Relaxed structures from a DFT study of these cases:
- an As dangling bond (backed by two Ga and one In) with added OH near the interface of Al2O3 on In0.5Ga0.5As(110)
- an As dangling bond (backed by two Ga and one In) near the interface of Al2O3 on In0.5Ga0.5As(110)

They can include metastable forms and reference structures, such as a clean host or a free molecule. Learned potentials proposed many of the starting structures, and made any amorphous part.

A periodic cell (Al60As54Ga30H4In24O91, charge -2), relaxed in r2SCAN:
263
Lattice="11.849 0 0 0 12.4576 0 0.4713 -0.3127 30.4117" pbc="T T T"
As 1.758 4.314 0.174
As 1.663 8.407 0.171
As 7.314 8.434 0.185
As 1.712 0.199 0.276
As 7.528 12.309 0.344
As 7.704 4.336 0.467
Ga 3.152 6.39 0.521
Ga 9.753 2.683 0.598
Ga 8.746 6.557 0.612
Ga 8.847 10.246 0.653
Ga 2.73 10.48 0.839
Ga 2.918 2.296 0.853
O 8.557 1.127 1.251
H 9.056 0.7 1.964
In 0.207 0.185 2.444
In 0.385 4.425 2.409
In 0.207 8.446 2.366
In 5.991 -0.023 2.473
In 6.098 4.321 2.51
As 10.415 6.383 2.49
In 6.052 8.357 2.462
As 10.432 10.528 2.544
As 4.569 2.182 2.648
As 4.437 6.328 2.648
As 4.399 10.402 2.64
As 10.691 2.373 2.898
As 1.757 0.093 4.609
As 7.685 0.12 4.552
As 1.812 4.301 4.635
As 7.696 4.272 4.619
Ga 9.076 6.344 4.594
As 1.708 8.391 4.582
As 7.686 8.414 4.557
Ga 9.052 10.494 4.599
Ga 3.132 2.181 4.671
Ga 9.079 2.214 4.715
Ga 3.149 6.364 4.705
Ga 3.07 10.456 4.699
In 0.154 0.086 6.669
In 6.103 0.088 6.652
In 0.153 4.216 6.656
In 6.101 4.244 6.694
As 10.4 6.292 6.707
In 0.13 8.377 6.653
In 6.127 8.388 6.663
As 4.508 10.453 6.709
As 10.399 10.467 6.69
As 10.397 2.148 6.806
As 4.498 2.161 6.751
As 4.513 6.329 6.757
As 1.734 8.365 8.745
Ga 3.12 10.434 8.744
As 1.75 0.053 8.767
As 7.667 0.059 8.783
Ga 3.111 2.136 8.806
Ga 9.046 2.127 8.849
As 1.738 4.208 8.771
As 7.675 4.197 8.812
Ga 3.104 6.289 8.771
Ga 9.051 6.269 8.786
As 7.705 8.356 8.768
Ga 9.046 10.45 8.751
In 12.006 0.031 10.847
As 4.478 6.246 10.824
In 6.085 8.31 10.824
In 11.999 8.341 10.835
As 4.505 10.397 10.784
As 10.386 10.417 10.83
In 6.067 0.041 10.862
As 4.462 2.101 10.905
As 10.394 2.104 10.927
In 6.074 4.171 10.883
In 12.012 4.165 10.869
As 10.411 6.245 10.883
Ga 3.18 10.371 12.841
Ga 8.941 10.405 12.836
As 1.776 -0.039 12.921
As 1.784 4.137 12.947
Ga 3.126 6.224 12.866
As 1.772 8.311 12.901
As 7.64 8.277 12.938
As 7.606 0.038 12.99
Ga 3.137 2.05 13.01
Ga 9.002 2.079 12.975
As 7.629 4.162 13.01
Ga 9.03 6.223 12.95
As 4.602 10.418 14.848
In 11.863 -0.095 14.855
In 11.977 8.364 14.949
As 10.27 10.31 14.862
As 10.462 2.066 14.982
In 12.055 4.115 15.027
As 4.388 6.187 14.977
As 10.461 6.202 15.001
In 6.018 8.235 15.014
In 6.008 4.106 15.105
As 4.46 2.015 15.162
In 6.256 0.019 15.286
Ga 2.619 6.439 16.686
Ga 3.081 10.345 16.731
As 1.609 -0.104 16.915
Ga 8.907 10.256 16.923
Ga 2.798 2.012 17.026
As 7.913 3.84 16.97
Ga 9.026 6.02 16.994
As 1.444 8.511 17.149
As 7.562 8.051 17.156
Ga 9.581 1.778 17.289
As 1.494 4.242 17.317
As 7.807 -0.018 17.439
H 4.067 10.516 17.958
H 7.146 4.009 18.265
O 3.579 6.565 18.331
O 10.299 9.932 18.288
O 10.821 2.758 18.454
O 3.374 1.383 18.905
O 9.96 5.488 18.851
O 10.429 0.42 19.066
O 4.96 3.98 19.145
Al 11.325 4.382 19.111
Al 10.942 11.28 19.226
Al 2.07 0.075 19.289
Al 3.767 5.199 19.401
Al 3.829 7.765 19.592
Al 7.001 8.371 19.614
O 5.122 8.953 19.568
Al 9.705 9.025 19.716
O 8.015 9.798 19.681
O 0.758 11.109 19.72
O 8.719 7.582 19.867
Al 11.128 1.754 19.985
Al 3.995 2.6 20.013
O 6.239 11.487 20.065
O 2.745 4.001 20.228
Al 8.962 5.946 20.241
O 3.158 11.193 20.235
O 1.071 1.29 20.274
O 2.256 8.274 20.348
Al 4.82 10.543 20.326
O 5.908 2.204 20.415
Al 6.216 3.919 20.409
O 0.664 5.6 20.391
O 7.313 5.298 20.531
O 4.482 6.415 20.533
Al 1.842 10.023 20.528
O 11.251 8.453 20.642
O 10.88 3.524 20.74
Al 6.279 0.585 20.79
O 10.036 10.658 20.769
Al 8.062 11.111 20.779
Al 0.744 7.299 20.888
O 8.008 0.429 21.148
O 6.649 7.858 21.384
Al 1.62 4.515 21.494
Al 5.896 6.227 21.616
O 10.626 1.114 21.719
O 3.506 2.062 21.688
Al 1.814 1.693 21.814
O 5.404 4.407 21.915
O 9.781 5.84 21.854
Al 11.142 9.86 21.98
O 5.177 0.308 22.077
O 1.147 9.868 22.144
O 4.934 10.097 22.092
Al 10.143 4.104 22.249
Al 8.969 1.311 22.282
O 7.721 10.378 22.393
O 1.086 3.112 22.518
Al 6.402 9.165 22.548
O 8.682 3.047 22.611
O 2.588 5.345 22.699
O 0.521 6.969 22.686
O 1.355 0.403 22.956
Al 4.771 1.859 23.031
Al 10.581 7.054 22.987
Al 11.408 0.33 23.099
O 5.157 6.484 23.185
O 10.376 8.78 23.161
O 10.999 11.138 23.306
Al 4.703 11.507 23.258
Al 4.281 4.918 23.353
O 11.071 4.283 23.715
Al 1.925 9.554 23.714
O 8.913 0.331 23.755
O 2.842 8.064 23.796
O 6.404 1.845 23.893
Al 1.913 6.507 23.91
Al 7.923 11.285 23.952
Al 7.545 3.176 24.139
O 4.222 3.31 24.061
O 3.163 10.776 24.12
O 4.016 0.624 24.154
O 6.064 8.641 24.171
O 6.23 11.598 24.173
Al 0.405 2.893 24.32
O 11.135 1.448 24.421
Al 4.463 7.537 24.402
Al 2.275 0.478 24.49
O 6.859 4.638 24.64
O 10.048 6.601 24.581
Al 10.679 9.933 24.609
O 2.006 2.151 24.945
O 3.527 5.907 24.903
O 0.629 9.524 24.882
O 8.837 10.15 24.929
Al 5.973 0.53 25.339
Al 9.442 1.149 25.341
Al 11.172 5.238 25.26
O 8.772 2.804 25.363
O 0.846 6.3 25.366
Al 3.628 2.69 25.606
O 12.042 3.761 25.847
Al 6.484 8.377 25.885
O 7.682 0.369 26.021
O 7.452 6.888 26.043
Al 3.262 10.962 25.977
O 1.962 12.154 26.008
Al 9.201 6.928 26.114
O 4.773 8.007 26.12
O 4.892 11.388 26.233
O 4.982 1.732 26.337
Al 6.781 5.185 26.281
O 10.749 10.242 26.397
Al 3.696 5.483 26.645
O 10.171 5.614 26.742
O 2.516 9.546 26.708
Al 0.664 9.78 26.737
Al 8.891 9.978 26.744
O 2.892 3.873 26.758
O 7.056 9.706 26.862
O 9.99 1.319 27.002
O 5.291 5.286 27.055
Al 1.119 6.685 27.129
Al 8.925 2.935 27.184
O 9.384 8.273 27.217
Al 1.2 3.536 27.289
O 2.835 6.843 27.432
O 7.668 4.22 27.477
O 12.092 8.142 27.545
Al 3.691 8.444 27.5
Al 5.705 10.658 27.632
Al 1.653 0.219 27.879
Al 7.916 0.251 27.853
O 0.832 1.881 27.891
O 0.635 11.166 27.926
O 8.998 11.299 27.895
O 0.667 5.171 27.959
O 3.339 0.454 28.12
Al 4.905 1.144 28.089
O 6.19 -0.199 28.234
O 10.331 3.47 28.187
O 7.943 1.939 28.331
Al 10.77 5.133 28.344
O 4.682 9.512 28.414
Al 10.752 11.222 28.524
Al 10.962 1.76 28.559
Al 10.59 8.146 28.575
Al 6.887 3.278 28.908
O 5.351 2.496 29.075
O 10.418 6.536 29.332
O 10.851 0.241 29.358
O 10.532 9.673 29.422
H 4.724 6.148 29.811

A periodic cell (Al60As54Ga30H4In24O91, charge +1, net moment 1 μB), relaxed in r2SCAN:
263
Lattice="11.849 0 0 0 12.4576 0 0.4713 -0.3127 30.4117" pbc="T T T"
O 7.588 0.918 0.072
H 6.77 1.441 0.052
As 1.623 3.986 0.159
As 1.604 8.114 0.195
As 7.337 8.213 0.198
As 7.015 11.456 0.31
As 1.61 12.276 0.331
As 7.81 4.221 0.427
Ga 3.049 6.058 0.493
Ga 9.089 2.044 0.593
Ga 8.916 6.487 0.721
Ga 8.911 10.051 0.782
Ga 2.731 1.933 0.868
Ga 2.718 10.154 0.892
In 0.157 3.975 2.342
In 0.257 8.115 2.443
In 6.076 4.013 2.483
In 6.009 8.053 2.474
In 0.149 12.223 2.505
As 4.523 1.866 2.554
As 10.389 1.854 2.623
As 4.39 6 2.582
As 10.434 6.094 2.596
In 5.929 12.085 2.628
As 4.327 10.063 2.728
As 10.418 10.138 2.669
As 1.67 3.921 4.547
Ga 3.086 1.87 4.636
As 7.623 3.966 4.614
Ga 9 6.046 4.65
As 7.595 8.092 4.595
As 1.697 12.249 4.642
As 7.614 12.24 4.635
Ga 8.948 1.881 4.671
Ga 3.07 5.984 4.652
As 1.678 8.047 4.651
Ga 8.974 10.155 4.677
Ga 2.992 10.128 4.77
As 4.413 1.865 6.735
As 10.324 1.852 6.741
In 6.028 3.933 6.711
In 11.943 3.914 6.654
As 4.409 5.989 6.728
As 10.331 5.983 6.734
In 6.009 8.067 6.692
In 11.908 8.061 6.694
As 10.341 10.159 6.728
In 6.01 12.245 6.72
In 11.932 12.246 6.704
As 4.423 10.156 6.774
Ga 8.969 1.846 8.832
Ga 3.02 1.861 8.8
As 1.647 3.924 8.782
As 7.607 3.914 8.818
Ga 3.026 5.995 8.774
Ga 8.97 5.991 8.808
As 1.669 8.077 8.766
As 7.613 8.07 8.78
Ga 3.036 10.154 8.815
Ga 8.966 10.158 8.775
As 1.669 12.234 8.799
As 7.601 12.233 8.815
As 4.42 5.978 10.816
In 11.92 8.073 10.838
As 10.314 10.158 10.842
As 4.378 1.847 10.889
As 10.309 1.837 10.949
In 6 3.896 10.89
In 11.922 3.908 10.891
As 10.323 5.987 10.896
In 6.009 8.055 10.854
As 4.428 10.14 10.862
In 5.981 12.248 10.88
In 11.932 12.23 10.885
Ga 8.863 10.185 12.837
Ga 3.09 5.98 12.872
Ga 8.918 5.97 12.942
As 1.717 8.052 12.88
Ga 3.099 10.123 12.929
As 1.736 12.198 12.945
Ga 8.915 1.84 13.027
Ga 3.062 1.85 12.993
As 1.702 3.919 12.966
As 7.542 3.912 13.028
As 7.574 8.059 12.961
As 7.504 12.253 13.022
In 11.818 8.054 14.812
As 10.277 10.134 14.801
In 11.892 12.172 14.919
As 10.312 5.936 14.98
As 4.368 6.005 14.988
As 4.418 10.111 15.043
As 10.434 1.84 15.061
As 4.399 1.877 15.147
In 12.011 3.942 15.085
In 6.014 8.036 15.075
In 6.002 3.925 15.176
In 6.003 12.231 15.23
Ga 2.583 6.328 16.665
Ga 2.701 9.918 16.798
Ga 8.993 10.052 16.873
Ga 2.804 1.966 17.037
As 1.65 12.218 17.004
As 7.935 3.697 17.083
Ga 9.027 5.915 17.087
As 1.047 8.147 17.101
As 7.914 12.272 17.094
As 7.588 7.953 17.217
As 1.509 4.17 17.333
Ga 9.722 1.792 17.447
H 3.475 9.514 18.215
O 3.574 6.71 18.254
O 10.387 10.052 18.271
H 7.2 3.786 18.405
O 10.888 2.915 18.519
O 3.428 1.517 18.913
O 9.989 5.59 18.886
O 10.472 0.589 18.987
O 5.001 4.178 19.122
Al 11.402 4.543 19.177
Al 11.038 11.434 19.16
Al 2.151 0.203 19.338
Al 3.844 5.436 19.414
Al 3.885 8.064 19.372
Al 7.092 8.547 19.637
O 5.293 9.174 19.562
Al 9.798 9.201 19.735
O 8.1 9.99 19.655
O 0.813 11.269 19.8
O 8.822 7.769 19.891
Al 11.213 1.914 20.012
Al 4.04 2.799 19.982
O 6.32 11.728 19.988
O 2.816 4.216 20.233
O 3.265 11.334 20.2
O 1.142 1.439 20.292
Al 9.02 6.13 20.276
O 2.308 8.437 20.305
Al 4.948 10.728 20.348
O 5.962 2.411 20.422
Al 6.265 4.133 20.38
O 0.703 5.766 20.401
O 4.577 6.716 20.422
O 7.368 5.502 20.516
Al 1.94 10.171 20.544
O 11.333 8.646 20.664
O 10.116 10.854 20.742
Al 6.354 0.791 20.782
O 10.975 3.684 20.794
Al 8.172 11.297 20.77
Al 0.821 7.477 20.878
O 8.095 0.634 21.085
O 6.765 8.057 21.405
Al 1.693 4.708 21.509
Al 5.927 6.467 21.567
O 10.698 1.252 21.684
O 3.58 2.236 21.666
Al 1.894 1.876 21.824
O 5.43 4.65 21.87
O 9.85 6.028 21.889
Al 11.234 10.055 21.969
O 5.274 0.491 22.078
O 5.037 10.294 22.102
Al 9.043 1.505 22.24
O 1.245 10.051 22.165
Al 10.23 4.302 22.279
O 7.796 10.6 22.392
O 1.176 3.295 22.539
O 8.767 3.236 22.611
Al 6.505 9.354 22.561
O 2.654 5.547 22.717
O 0.6 7.159 22.698
O 1.447 0.587 22.98
Al 4.846 2.056 23.004
Al 10.662 7.25 23.014
Al 11.498 0.511 23.078
O 5.204 6.723 23.146
O 10.456 8.979 23.164
Al 4.36 5.14 23.335
O 11.069 11.331 23.299
Al 4.788 11.695 23.256
O 8.968 0.53 23.711
O 11.165 4.492 23.746
Al 1.999 9.755 23.735
O 2.918 8.273 23.844
O 6.474 2.054 23.893
Al 1.993 6.717 23.924
O 4.298 3.516 24.028
Al 7.985 11.485 23.97
Al 7.609 3.398 24.113
O 4.11 0.82 24.152
O 6.163 8.851 24.19
O 3.255 10.97 24.151
O 6.284 11.777 24.207
Al 0.489 3.094 24.326
O 11.2 1.66 24.372
Al 4.56 7.755 24.409
Al 2.377 0.664 24.508
O 6.929 4.861 24.629
O 10.167 6.826 24.644
Al 10.74 10.123 24.599
O 3.646 6.118 24.915
O 0.722 9.774 24.918
O 2.087 2.337 24.97
O 8.886 10.354 24.961
Al 9.508 1.372 25.245
Al 6.028 0.74 25.315
O 8.85 3.031 25.336
Al 11.276 5.447 25.288
O 0.95 6.5 25.41
Al 3.714 2.913 25.575
O 12.119 3.942 25.885
Al 6.585 8.643 25.909
O 7.771 0.56 25.958
Al 3.373 11.11 25.987
O 2.113 -0.103 26.063
O 7.558 7.14 26.053
O 4.856 8.278 26.131
Al 9.31 7.145 26.182
O 5.021 1.916 26.332
Al 6.881 5.449 26.256
O 4.97 11.575 26.341
O 10.797 10.407 26.372
Al 3.816 5.71 26.654
O 3.015 4.092 26.751
O 10.247 5.762 26.784
O 2.545 9.805 26.833
Al 0.675 10.039 26.779
Al 9.011 10.208 26.804
O 10.114 1.53 26.885
O 7.167 9.944 26.945
Al 9.037 3.209 27.129
O 5.412 5.513 27.077
Al 1.219 6.92 27.171
Al 1.347 3.762 27.288
O 9.474 8.476 27.32
O 2.941 7.065 27.444
O 7.806 4.498 27.455
Al 3.774 8.669 27.52
O 12.175 8.376 27.607
Al 7.97 0.486 27.747
Al 1.79 0.422 27.818
O 0.953 2.056 27.817
Al 5.806 10.861 27.763
O 0.785 5.37 27.982
O 0.511 11.572 27.961
O 9.123 11.594 27.976
Al 4.969 1.368 28.086
O 8.039 2.172 28.185
O 6.295 0.067 28.252
O 3.399 0.718 28.32
Al 11.1 1.948 28.258
O 10.441 3.611 28.328
Al 10.895 5.314 28.379
O 4.759 9.687 28.493
Al 10.69 8.344 28.66
Al 6.975 3.506 28.788
Al 10.749 11.563 28.815
O 5.481 2.717 29.026
O 10.533 6.694 29.39
O 10.676 0.808 29.537
O 10.598 9.901 29.527
H 4.582 5.75 29.75

A periodic cell (Al60As54Ga30H4In24O91, charge +2), relaxed in r2SCAN:
263
Lattice="11.849 0 0 0 12.4576 0 0.4713 -0.3127 30.4117" pbc="T T T"
As 1.665 4.07 0.149
As 1.606 8.159 0.182
As 7.32 8.204 0.169
As 1.636 12.364 0.308
As 7.854 4.2 0.418
As 7.241 11.903 0.442
Ga 3.098 6.128 0.488
Ga 9.375 2.22 0.702
Ga 8.909 6.482 0.654
Ga 8.796 10.057 0.76
Ga 2.698 10.215 0.839
Ga 2.767 2.019 0.871
O 8.183 0.868 1.317
H 8.455 0.582 2.208
In 0.335 4.215 2.394
In 6.043 8.094 2.449
In 0.238 8.24 2.416
In 6.128 4.038 2.472
In 0.196 12.318 2.493
As 4.509 1.947 2.596
As 4.43 6.044 2.588
As 10.436 6.203 2.565
As 10.389 10.269 2.616
In 5.795 12.115 2.622
As 4.292 10.058 2.696
As 10.664 2.093 2.75
As 7.662 4.046 4.608
As 1.747 4.052 4.615
Ga 9.029 6.129 4.626
As 1.682 8.123 4.628
As 7.619 8.183 4.577
As 1.728 12.317 4.642
As 7.637 12.338 4.563
Ga 3.098 1.955 4.654
Ga 9.031 1.983 4.668
Ga 3.139 6.088 4.673
Ga 9.001 10.243 4.652
Ga 3.006 10.186 4.768
As 4.44 1.949 6.738
In 0.112 4.007 6.664
In 6.059 4.011 6.695
As 4.462 6.094 6.744
As 10.339 6.072 6.725
In 11.933 8.136 6.68
In 6.064 8.157 6.688
As 10.356 10.241 6.714
In 0.116 12.308 6.697
In 6.047 12.336 6.678
As 10.362 1.93 6.754
As 4.461 10.242 6.755
As 1.695 8.148 8.748
Ga 3.048 1.92 8.801
Ga 8.994 1.907 8.832
As 1.677 3.994 8.776
As 7.623 3.982 8.807
Ga 3.058 6.059 8.774
Ga 8.993 6.05 8.805
As 7.641 8.143 8.783
Ga 3.073 10.214 8.801
Ga 8.996 10.222 8.771
As 1.697 12.296 8.789
As 7.624 12.3 8.782
As 4.433 6.047 10.821
In 11.951 8.128 10.825
As 10.34 10.216 10.832
As 4.395 1.909 10.884
As 10.341 1.893 10.926
In 6.02 3.952 10.884
In 11.95 3.963 10.883
As 10.348 6.047 10.883
In 6.032 8.113 10.851
As 4.448 10.204 10.851
In 6.005 12.307 10.857
In 11.962 12.278 10.88
Ga 8.883 10.21 12.831
Ga 3.098 6.011 12.879
Ga 8.939 6 12.93
As 1.728 8.105 12.872
As 7.591 8.091 12.95
Ga 3.127 10.163 12.932
As 1.752 12.238 12.936
Ga 3.088 1.879 12.999
Ga 8.947 1.871 13.008
As 7.562 3.948 13.009
As 1.72 3.95 12.952
As 7.535 12.29 12.98
In 11.816 8.092 14.806
As 10.264 10.18 14.81
In 11.906 12.187 14.922
As 10.457 1.863 15.021
As 4.375 6.031 14.978
As 10.323 5.972 14.966
As 4.46 10.157 15.024
As 4.428 1.899 15.131
In 12.013 3.97 15.069
In 6.022 8.06 15.061
In 6.018 3.953 15.159
In 6.071 12.274 15.231
Ga 2.577 6.314 16.654
Ga 2.739 9.925 16.776
Ga 8.958 10.069 16.893
Ga 2.819 1.959 17.021
As 7.939 3.704 17.041
As 1.685 12.215 16.965
As 7.91 -0.169 17.125
Ga 9.021 5.919 17.07
As 1.071 8.167 17.072
As 7.577 7.954 17.197
As 1.503 4.157 17.313
Ga 9.703 1.747 17.414
O 3.559 6.687 18.244
H 3.495 9.514 18.188
H 7.181 3.797 18.347
O 10.365 10.022 18.258
O 10.864 2.888 18.486
O 3.41 1.496 18.892
O 9.971 5.572 18.861
O 10.464 0.559 18.959
O 4.986 4.15 19.107
Al 11.373 4.513 19.159
Al 11.004 11.401 19.163
Al 2.128 0.178 19.316
Al 3.829 5.407 19.4
Al 3.866 8.031 19.374
Al 7.066 8.515 19.633
O 5.269 9.141 19.559
O 8.077 9.953 19.642
Al 9.77 9.164 19.719
O 0.796 11.243 19.752
O 8.789 7.731 19.866
Al 11.184 1.885 19.987
Al 4.019 2.773 19.967
O 6.296 11.687 19.99
O 2.794 4.19 20.209
O 3.239 11.305 20.183
O 1.116 1.414 20.262
Al 8.995 6.095 20.258
O 2.282 8.409 20.279
Al 4.919 10.695 20.348
O 5.936 2.377 20.406
Al 6.242 4.098 20.374
O 0.675 5.732 20.377
O 4.555 6.683 20.415
O 7.347 5.463 20.5
Al 1.909 10.143 20.516
O 11.302 8.61 20.638
O 10.091 10.823 20.726
Al 6.323 0.758 20.772
O 10.932 3.651 20.766
Al 8.127 11.266 20.751
Al 0.792 7.444 20.86
O 8.064 0.602 21.075
O 6.742 8.02 21.398
Al 1.67 4.679 21.487
O 3.547 2.21 21.644
Al 5.903 6.431 21.562
O 10.666 1.22 21.66
Al 1.861 1.848 21.798
O 5.407 4.615 21.86
O 9.822 5.994 21.868
Al 11.199 10.017 21.951
O 5.232 0.457 22.059
O 1.206 10.017 22.13
O 5.005 10.256 22.099
Al 9.014 1.473 22.228
Al 10.195 4.267 22.258
O 7.765 10.561 22.372
O 1.142 3.267 22.512
O 8.736 3.203 22.604
Al 6.475 9.315 22.555
O 2.626 5.516 22.697
O 0.569 7.127 22.677
O 1.411 0.558 22.947
Al 4.807 2.026 22.983
Al 10.631 7.212 22.997
Al 11.465 0.475 23.053
O 5.176 6.686 23.137
O 10.421 8.941 23.141
Al 4.752 11.663 23.247
Al 4.328 5.106 23.324
O 11.04 11.294 23.279
O 8.938 0.495 23.698
O 11.131 4.458 23.723
Al 1.956 9.715 23.701
O 2.886 8.241 23.821
O 6.441 2.024 23.869
Al 1.96 6.682 23.908
Al 7.957 11.446 23.944
O 4.262 3.481 24.012
O 4.072 0.791 24.133
Al 7.58 3.364 24.109
O 3.192 10.949 24.113
O 6.139 8.805 24.182
O 6.259 11.757 24.183
O 11.168 1.626 24.347
Al 0.456 3.06 24.3
Al 4.524 7.721 24.395
Al 2.335 0.625 24.477
O 6.889 4.812 24.646
O 10.128 6.79 24.625
Al 10.71 10.083 24.576
O 3.605 6.085 24.899
O 0.689 9.725 24.895
O 8.854 10.318 24.936
O 2.05 2.299 24.952
Al 9.488 1.334 25.23
Al 6.011 0.733 25.273
O 8.811 2.983 25.339
Al 11.231 5.407 25.267
O 0.907 6.463 25.39
Al 3.681 2.869 25.556
O 12.078 3.904 25.86
Al 6.551 8.576 25.901
Al 3.291 11.066 25.948
O 2.029 -0.149 26.023
O 7.732 0.537 25.953
O 7.52 7.076 26.065
O 4.813 8.245 26.117
Al 9.271 7.104 26.162
O 4.995 1.874 26.313
Al 6.841 5.378 26.282
O 10.766 10.364 26.345
O 4.894 11.504 26.267
Al 3.777 5.677 26.637
O 2.982 4.054 26.729
O 10.197 5.718 26.765
O 2.495 9.767 26.827
Al 0.631 10 26.763
Al 8.982 10.165 26.771
O 10.097 1.495 26.868
O 7.128 9.898 26.917
Al 8.985 3.112 27.144
O 5.367 5.506 27.082
Al 1.175 6.884 27.147
Al 1.312 3.73 27.25
O 9.436 8.438 27.299
O 2.895 7.028 27.431
O 7.731 4.371 27.474
Al 3.731 8.63 27.507
O 12.134 8.338 27.598
Al 7.896 0.394 27.738
Al 5.725 10.805 27.66
Al 1.734 0.389 27.78
O 0.923 2.038 27.821
O 9.097 11.548 27.937
O 0.743 5.33 27.958
O 0.458 11.546 27.964
Al 4.926 1.307 28.064
O 6.221 -0.024 28.203
Al 11.067 1.914 28.247
O 3.353 0.656 28.252
O 8.043 2.049 28.266
O 10.397 3.571 28.323
Al 10.854 5.272 28.351
O 4.726 9.649 28.478
Al 10.647 8.322 28.643
Al 6.957 3.374 28.836
Al 10.696 11.539 28.822
O 5.424 2.655 29.015
O 10.505 6.66 29.367
O 10.546 9.874 29.519
O 10.64 0.802 29.556
H 4.647 5.865 29.764
